DFT results

CdAl2SiO6 (space group P-3m1); LDA (remark: doubtful: it includes the strain energy of another functional's geometry); formation energy -2.50 eV per atom
trigonal GST147; rev-vdW-DF2; formation energy -0.13 eV per atom [experiment: formation enthalpy = -135.32 kJ/mol (layered tetradymite-like, 298 K, silver-saturated, extrapolated from 455-505 K, EMF of galvanic cells)]
Mg2SnSe6Te, nanosheet; PBE; formation energy -0.47 eV per atom
Cu3TaSe2S2 (space group Cmm2); r²SCAN; formation energy -0.67 eV per atom
IrNiSi (space group Amm2); r²SCAN (remark: doubtful: it includes the strain energy of another functional's geometry); formation energy -0.46 eV per atom
Ti3VSi4 (space group Pmmm); r²SCAN; formation energy -0.46 eV per atom
Ag3Se2 (space group P-421m); LAK (remark: doubtful: it includes the strain energy of another functional's geometry); formation energy -0.08 eV per atom
ordered Hf0.5Zr0.5O2 (space group P2_1/c); SCAN (remark: doubtful: it includes the strain energy of another functional's geometry); formation energy -3.83 eV per atom
CoNiGe4 (space group R-3m); LAK (remark: doubtful: it includes the strain energy of another functional's geometry); formation energy 0.05 eV per atom
ordered Sn0.1Si0.9 (space group R3m); RPBE (remark: doubtful: it includes the strain energy of another functional's geometry); formation energy 0.08 eV per atom
ThZnSe3 (space group Cmcm); PBEsol; formation energy -1.24 eV per atom
Fe8Ni4As5 (space group I4/m); PBE; formation energy -0.07 eV per atom
Ta4NbV3C4 (space group Pm); MACE-MPA-0 (machine-learned potential); formation energy -0.55 eV per atom
Ga4As3Bi (space group Pmm2); PBE; formation energy -0.23 eV per atom
ReSSe (space group P3m1); PBE+D3(BJ); formation energy -0.24 eV per atom
Zr2SiN3 (space group P-3m1); PBE (remark: doubtful: it includes the strain energy of another functional's geometry); formation energy -1.00 eV per atom